crystal; space group; system; method; remark; result; experimental value
RuAg2 (111) surface; Fm-3m; 3.6 Å slab; PBE; doubtful; electron work function 4.44 eV; -
Rh2O3(II)-type In2O3 (100) surface; -; 4.0 Å slab; PBEsol; -; E_vac − E_CBM 5.19 eV; In2O3 (Ia-3): electron affinity 4.45 eV
MgCdS2; P3m1; -; WC; -; theoretical Eg^dir 1.790 eV; -
GeSiCSn; P63mc; neutral Si-on-Sn antisite, 32-atom cell, from the pure elements; PET-MAD-S 1.6 (machine-learned potential); -; formation energy E_f 0.08 eV; -
RuRh3; Pm-3m; -; PBE; -; bulk modulus B 274 GPa; -
MgFeF4; -; (100) film, about 10 Å thick ({110} on the underlying tetragonal axes); PBEsol; -; "a-axis lattice constant 3.025 Å; unit cell dimension b 6.821 Å; mean nearest-neighbour distance 1.978 Å; distance between the outermost atomic planes 9.222 Å"; -
HfTiO4; Pmmm; -; vdW-DF-cx; -; theoretical band gap 1.88 eV; HfTiO4 (orthorhombic, Pbcn): optical gap 3.42 eV (film, annealed, indirect allowed transition, XPS Hf:Ti 0.38:0.62, optical absorption)
Ni3Fe; -; (111)-oriented film, ca. 8 Å thick, outermost nickel exchanged for cobalt; PBEsol; -; magnetic moment 1.54 μ_B/atom; -